DFT-r2SCAN predicts that the (111) facet of BiInS2 in Cmcm has a surface energy per unit area of 0.19 J/m2. r2SCAN+U predicts that MnNbF6 in Fm-3m has a ΔE_f of -3.15 eV/atom.